DFT results

OH/H-terminated GaN(10-10) (OH on every top Ga, H on every top N) with 8.1 HF nm⁻² adsorbed, simulation cell with a 0.99 nm² cross-section parallel to the surface by HSE06//r2SCAN+rVV10 (remark: a rebuilt layer, which a real surface needn't reach) => shift of the vacuum level from the unmodified surface, relative to the potential deep in the slab -1.21 eV
Si(111) surface with every top-layer Si capped by one OH, after 0.9 OH per nm² are exchanged for Cl, simulation cell with a 1.15 nm² cross-section parallel to the surface by HSE06//r2SCAN+rVV10 (remark: r2SCAN+rVV10 missed its lab check on level shifts) => shift of the vacuum level from the unmodified surface, relative to the potential deep in the slab 0.24 eV
TiO2-terminated tetragonal SrTiO3(001), initially bare, with 5.0 O per nm² each replaced by 2 Br, simulation cell with a 1.21 nm² cross-section parallel to the surface by HSE06//r2SCAN+rVV10 (remark: a rebuilt layer, which a real surface needn't reach) => shift of the vacuum level from the unmodified surface, relative to the potential deep in the slab 1.11 eV
hydroxylated MgO(111) surface (13.1 bridging OH per nm²) after substitution of 9.8 OH per nm² with Cl, simulation cell with a 0.92 nm² cross-section parallel to the surface by HSE06//r2SCAN+rVV10 (remark: a rebuilt layer, which a real surface needn't reach) => shift of the vacuum level from the unmodified surface, relative to the potential deep in the slab 3.39 eV
Br-substituted β-Si3N4(10-10) (1.5 N nm⁻² removed from the bare surface, 3 Br added per N removed), simulation cell with a 1.32 nm² cross-section parallel to the surface by RPBE//r2SCAN+rVV10 (remark: a rebuilt layer, which a real surface needn't reach) => shift of the vacuum level from the unmodified surface, relative to the potential deep in the slab -0.07 eV
a rearranged form of amorphous Al2O3 with OH, after adsorbing 3.6 HF per nm², 1.11 nm² cell by rev-vdW-DF2//r2SCAN+rVV10 (remark: a rebuilt layer, which a real surface needn't reach; one patch of a glass that a learned potential made) => shift of the vacuum level from the unmodified surface, relative to the potential deep in the slab 0.81 eV
initially clean amorphous HfO2 after adsorption of 7.5 HCl/nm², simulation cell with a 1.20 nm² cross-section parallel to the surface by rev-vdW-DF2//r2SCAN+rVV10 (remark: a rebuilt layer, which a real surface needn't reach; one patch of a glass that a learned potential made) => shift of the vacuum level from the unmodified surface, relative to the potential deep in the slab 1.11 eV
initially bare 4H-SiC(11-20), after adsorbing 14.9 S per nm², 1.07 nm² cell by rev-vdW-DF2//r2SCAN+rVV10 (remark: a rebuilt layer, which a real surface needn't reach; r2SCAN+rVV10 missed its lab check on level shifts) => shift of the vacuum level from the unmodified surface, relative to the potential deep in the slab 0.27 eV
surface formed by adsorbing HBr on bare Cu2O(111) at an areal density of 2.4 nm⁻², simulation cell with a 1.24 nm² cross-section parallel to the surface by RPBE//r2SCAN+rVV10 (remark: a rebuilt layer, which a real surface needn't reach) => shift of the vacuum level from the unmodified surface, relative to the potential deep in the slab 0.42 eV
Ge(100)-(2×1):H,OH (one OH and one H per dimer, every OH on the same side of the row) after substituting Cl for 0.8 OH per nm², simulation cell with a 1.28 nm² cross-section parallel to the surface by RPBE//r2SCAN+rVV10 (remark: r2SCAN+rVV10 missed its lab check on level shifts) => shift of the vacuum level from the unmodified surface, relative to the potential deep in the slab 0.29 eV
initially bare rutile SnO2(110), after adsorbing 4.7 HBr per nm², 1.29 nm² cell by RPBE//r2SCAN+rVV10 (remark: sensitive to the slab's thickness) => shift of the vacuum level from the unmodified surface, relative to the potential deep in the slab -0.68 eV
initially adsorbate-free p(2×2) buckled-dimer Si0.5Ge0.5(100), bearing 19.6 adsorbed O atoms per nm², simulation cell with a 1.23 nm² cross-section parallel to the surface by RPBE//r2SCAN+rVV10 (remark: a rebuilt layer, which a real surface needn't reach; one random arrangement of the alloy; r2SCAN+rVV10 missed its lab check on level shifts) => shift of the vacuum level from the unmodified surface, relative to the potential deep in the slab -0.07 eV